Computed values

cubic Ag$_3$NO$_4$ (P$\bar{4}$3n, no. 218) was studied in SevenNet-l3i5 (machine-learned potential), where its min. optical phonon freq. at Γ (imag. as negative) equals -72.60 cm⁻¹.
monoclinic Zn$_3$CdS$_3$Se (Pm, no. 6) was studied in DFT (PBEsol), where its min. optical phonon freq. at Γ (imag. as negative) equals 43.52 cm⁻¹, its ⟨ε$_∞$⟩ equals 6.389 and its isotropically averaged refractive index n(λ → ∞) equals 2.528.
A sheet of BSb was studied in DFT (PBEsol), where its min. optical phonon freq. at Γ (imag. as negative) equals 101.2 cm⁻¹.
Within GFN1-xTB (tight binding), trigonal GaInP$_2$ (P3m1, no. 156) (biaxially strained by -0.8% in the (0001) plane) is found to have a min. optical phonon freq. at Γ (imag. as negative) of 53.46 cm⁻¹.
Within SevenNet-l3i5 (machine-learned potential), tetragonal IrLaNaO$_4$ (I4mm, no. 107) is found to have a min. optical phonon freq. at Γ (imag. as negative) of 54.00 cm⁻¹.
Within DFT (PBEsol), tetragonal HgCdTe$_2$ (P$\bar{4}$m2, no. 115) (-2% axial strain in the [100] direction) is found to have a min. optical phonon freq. at Γ (imag. as negative) of 24.42 cm⁻¹.
Within MACE-MPA-0 (machine-learned potential), rhombohedral AgNiAl$_2$ (R3m, no. 160) is found to have a min. optical phonon freq. at Γ (imag. as negative) of 73.37 cm⁻¹.
trigonal TiSiC$_2$ (P3m1, no. 156) was studied in DFT-LDA, where its min. optical phonon freq. at Γ (imag. as negative) equals 204.4 cm⁻¹.
PtGe4 (Ccce) was studied in PET-MAD-S 1.6 (machine-learned potential), where its min. optical phonon freq. at Γ (imag. as negative) equals 79.31 cm⁻¹.
orthorhombic Mg₂Cd₂SSeTe₂ (Pmm2) was studied in PET-OMat-S (machine-learned potential), where its min. optical phonon freq. at Γ (imag. as negative) equals 35.88 cm⁻¹.
CoIr2Si6 (P-3m1) was studied in SevenNet-l3i5 (machine-learned potential), where its min. optical phonon freq. at Γ (imag. as negative) equals 43.22 cm⁻¹.
Within PBE+D3(BJ), copper(I) bromide-IV is found to have a min. optical phonon freq. at Γ (imag. as negative) of 66.67 cm⁻¹.
HfSi2GeO8 (Pm) was studied in DFT (PBEsol), where its min. optical phonon freq. at Γ (imag. as negative) equals 83.17 cm⁻¹.
Within DFT (PBE), cubic yttrium platinum bismuthide (YPtBi) (F$\bar{4}$3m, no. 216) is found to have a min. optical phonon freq. at Γ (imag. as negative) of 108.0 cm⁻¹.
InAg3Li4S4 (P-43m) was studied in DFT (PBEsol), where its min. optical phonon freq. at Γ (imag. as negative) equals 39.76 cm⁻¹.
monoclinic ReTiNb$_2$ (P2/m, no. 10) (biaxially strained by +2.4% in the (001) plane) was studied in PET-OMAD-S (machine-learned potential), where its min. optical phonon freq. at Γ (imag. as negative) equals 135.9 cm⁻¹.
Within PET-OMat-S (machine-learned potential), HfTiO4 (Pc) (-1.6% biaxial strain in the (001) plane) is found to have a min. optical phonon freq. at Γ (imag. as negative) of 119.0 cm⁻¹.
Within MACE-MPA-0 (machine-learned potential), cubic Pb$_2$HgTeO$_6$ (Fm$\bar{3}$m, no. 225) is found to have a min. optical phonon freq. at Γ (imag. as negative) of -211.1 cm⁻¹.
Within DFT (PBE), rhombohedral La$_2$NP (R$\bar{3}$m, no. 166) is found to have a min. optical phonon freq. at Γ (imag. as negative) of -112.7 cm⁻¹.
Within DFT-LDA, tetragonal In$_2$TlP$_3$ (I$\bar{4}$m2, no. 119) is found to have a min. optical phonon freq. at Γ (imag. as negative) of 46.97 cm⁻¹.
Within r2SCAN meta-GGA, cubic NiHfGe (F$\bar{4}$3m, no. 216) is found to have a min. optical phonon freq. at Γ (imag. as negative) of 199.0 cm⁻¹.
alpha-titanium (P6$_3$/mmc, no. 194) (+1% axial strain in the [1$\bar{1}$00] direction) was studied in DFT (PBE), where its min. optical phonon freq. at Γ (imag. as negative) equals 132.9 cm⁻¹.
Within rigid-ion Morse (force field), wurtzite magnesium oxide is found to have a min. optical phonon freq. at Γ (imag. as negative) of 160.1 cm⁻¹.
tetragonal yttrium oxychloride (YOCl) (P4/nmm, no. 129) was studied in DFT-LDA, where its min. optical phonon freq. at Γ (imag. as negative) equals 109.6 cm⁻¹, its ⟨ε$_∞$⟩ equals 4.511, its isotropically averaged refractive index n(λ → ∞) equals 2.124 and its Δn (n$_e$ − n$_o$) equals -0.057.
GaAlNAs (P3m1) (+2% biaxial strain in the (0001) plane) was studied in SevenNet-0 (machine-learned potential), where its min. optical phonon freq. at Γ (imag. as negative) equals 87.39 cm⁻¹.
tetragonal GaSc$_2$YN$_4$ (P4mm, no. 99) was studied in MACE-MPA-0 (machine-learned potential), where its min. optical phonon freq. at Γ (imag. as negative) equals -205.2 cm⁻¹.
Within MACE-MPA-0 (machine-learned potential), monoclinic Ga$_2$ScYO$_6$ (P2$_1$/c, no. 14) is found to have a min. optical phonon freq. at Γ (imag. as negative) of -61.68 cm⁻¹.
Within PET-OMat-S (machine-learned potential), monoclinic Al$_6$WTi (C2/m, no. 12) is found to have a min. optical phonon freq. at Γ (imag. as negative) of 147.8 cm⁻¹.
Ta3AlC (Pm-3m) was studied in SevenNet-l3i5 (machine-learned potential), where its min. optical phonon freq. at Γ (imag. as negative) equals 84.22 cm⁻¹.
Within DFT-LDA, rhombohedral Pb$_2$NCl (R$\bar{3}$m, no. 166) is found to have a min. optical phonon freq. at Γ (imag. as negative) of 55.48 cm⁻¹.
Within PET-OMat-S (machine-learned potential), orthorhombic Cu$_4$AuPd$_3$ (Pmm2, no. 25) is found to have a min. optical phonon freq. at Γ (imag. as negative) of 60.99 cm⁻¹.
Within PET-OMat-S (machine-learned potential), tetragonal Al$_2$AgCo (P4/mmm, no. 123) (-3.6% (001) biaxial strain, out-of-plane dimension fixed) is found to have a min. optical phonon freq. at Γ (imag. as negative) of 101.6 cm⁻¹.